Calculated properties

Within HSE06 on r2SCAN+rVV10 geometries, Er-doped, O-deficient tetragonal ZrO2 (P42/nmc) with Er on 6.25% of cation sites and compensating vacancies on 1.56% of O sites (film constrained in plane to the (001) net of the polar phase, biaxially strained by -2%, own lowest-energy orientation, alloy modeled by one Zr30Er2O63 SQS) (remark: the same calculation in r2SCAN+rVV10 missed its lab check) is found to have an energy relative to the polar Pca21 film of -7.1 meV per formula unit.
Br migration by the interstitial mechanism in HfSiO4 (I41/amd) (path: the lowest for long-range travel along one line, charge +1) was studied in DFT (PBEsol) (remark: not checked against measurements), where its migration barrier equals 0.27 eV.
Within PBE0-D3(BJ)/SMD//B3LYP-D4, the aqueous oxidation of the Si-Si bond of SiH(NH2)2-SiH3 (a cluster model of silicon-rich nitride) by H2O2 (with 3 extra water molecules treated explicitly, 1 mol L⁻¹ etchant, oxidation via a multistep mechanism) (remark: this method missed its lab check; the change with temperature is unreliable; rough, as its top isn't a saddle) is found to have a log10 of the Eyring rate per bond in s⁻¹ (80 °C, 1 mol/L of etchant) of 3.4.
An H atom (of a hydroxyl; nearest O at 0.997 and 1.61 Å; its O has Ga at 2.02 Å (which has 3 O), Zn at 2.03 Å (5 O), Ga at 2.12 Å (5 O)) at interstitial H (charge -1; as a hydroxyl; nearest metals Ga at 2.5 Å, Zn at 2.5 Å, Zn at 2.6 Å, Ga at 2.7 Å and In at 2.9 Å) in amorphous In-Ga-Zn oxide (In:Ga:Zn = 1:3:2) was studied in HSE06 on r2SCAN geometries (remark: such values missed their lab check, which had only other elements; a learned potential made the glass; metals trap two of the electrons, and in HSE06 such forms are almost never as stable as charge +1; includes a lasting rearrangement of the glass), where its quadrupole coupling C_Q of ²H equals 0.196 MHz and its field-gradient asymmetry η equals 0.02.
Within r2SCAN meta-GGA, F on C's site next to Ti on Si's site in 4H-SiC (P63mc) (4H polytype, charge +1, on the C site with 4 Si at 1.88 to 1.90 Å and the Si site with 4 C at 1.88 to 1.89 Å) is found to have a Bader charge of C (one atom 2.3 Å from the defect's centre) of -2.53 e, a Bader charge of Si (mean over 2 atoms 2.4 Å from the defect's centre) of 2.77 e, a Bader charge of Si (one atom 2.5 Å from the defect's centre) of 1.78 e, a Bader charge of C (mean over 2 atoms 2.7 Å from the defect's centre) of -2.48 e, a Bader charge of C (mean over 4 atoms 3.1 Å from the defect's centre) of -2.72 e and a Bader charge of C (one atom 3.3 Å from the defect's centre) of -2.75 e.
Within LAK on r2SCAN geometries, an In atom (with a share of the trapped electrons; neighbours O at 2.10, 2.13, 2.25 and 2.35 Å; nearest metal Ga at 2.65 Å; 1.73 Å from the defect) at an O vacancy with one H 2.6 Å away (charge -1; as H on metal; the missing O was bonded to 1 In, 1 Ga and 2 Zn; the metals nearest to the vacant site are Ga at 1.6 Å, In at 1.7 Å, Zn at 2.2 Å, Zn at 2.3 Å and Zn at 3.6 Å) in amorphous In-Ga-Zn-O (In:Ga:Zn = 2:1:1) (remark: such values missed their lab check, which had only other elements; a learned potential made the glass; metals trap two of the electrons, and in HSE06 such forms are almost never as stable as charge +1; the sign means little, as η is near 1) is found to have a quadrupole coupling C_Q of ¹¹⁵In of -258 MHz and a field-gradient asymmetry η of 0.89.
the reaction MoCp2* + H* → Mo(Cp)* + CpH* on Si-terminated Mo5Si3(110) was studied in optB88-vdW//rev-vdW-DF2 (remark: this method puts whole depositions too far uphill), where its reaction energy (each species adsorbed separately) equals -0.81 eV.
Within optB86b-vdW on r2SCAN geometries, Ir on Al's site in V2AlC (P63/mmc) (remark: not checked against measurements) is found to have a solution energy (against bulk Ir and bulk Al) of 0.02 eV.
The point defect Fe_Ta in LiNbO3-type lithium tantalate was studied in DD-RSH-CAM, where its distance from the Fe atom to its nearest neighbour, O (charge +1) equals 1.93 Å, its displacement of the Fe atom from the lattice site (charge +1) equals 0.30 Å, its distance from the Fe atom to its nearest neighbour, O (charge 0) equals 1.93 Å, its displacement of the Fe atom from the lattice site (charge 0) equals 0.24 Å, its distance from the Fe atom to its nearest neighbour, O (charge -2) equals 1.96 Å and its displacement of the Fe atom from the lattice site (charge -2) equals 0.00 Å.
Within rev-vdW-DF2, the band of the B-O stretch of O bonded to B and Si (mixed with the B-O stretch of O bonded to B and Hf; one mode per cell) at the reacting site after the step B-O-H* + HfCl4 → B-O-HfCl3* + HCl (earlier: BCl3 binds at O-H and loses Cl as HCl, then H2O replaces the grafted group's Cl with OH, releasing HCl (twice)) on hydroxylated (101) face of α-cristobalite SiO2 with 4.9 OH nm⁻² present as single silanols (1.6 nm² supercell) (remark: not checked against measurements; the product may have lower forms) is found to have an infrared intensity (per cell, field normal to the surface) of 350 km/mol.
Within rev-vdW-DF2, SiHCl3(ads) → SiHCl2(ads) + Cl(ads) on WSi2(112) (tetragonal, Si termination, F precoverage 14.5 nm⁻²) (1.24 nm² surface supercell) (remark: this method missed its lab check on clean surfaces' barriers; the layer has a lower arrangement that the search missed; the surface itself rearranges; counts from the reactant's rearranged layer; the top may be too high, as its layer is in a higher form than the reactant's; may include a further rebuilding of the surface; only an estimate, as no saddle converged; it binds differently on the clean surface) is found to have an energy of the transition state less that on the clean surface, both relative to the gas of 1.78 eV.
the reaction Al(C2H5)3* → Al(C2H5)2* + C2H5* on Al-terminated RuAl(100) precovered with 2.5 acac per nm² (1.61 nm² cell, acac: acetylacetonate) was studied in rev-vdW-DF2 (remark: this method missed its lab check on clean surfaces' barriers), where its activation barrier from the adsorbed reactant equals 1.17 eV and its energy of the transition state relative to the gas-phase reactant equals 0.00 eV.